DFT results

We ran r2SCAN on Al1 Ce1 H2 Ir1 (P63/mmc) and found that its interband ε2 (3 eV) is 6.8 and its interband ε2 (5 eV) is 7.5. When Ba2 In3 Sn1 (Pmm2) is calculated with r2SCAN, the colour CIELAB (L*) is 72, the colour CIELAB (a*) is 10, the colour CIELAB (b*) is -2 and the colour CIELAB (C*) is 10.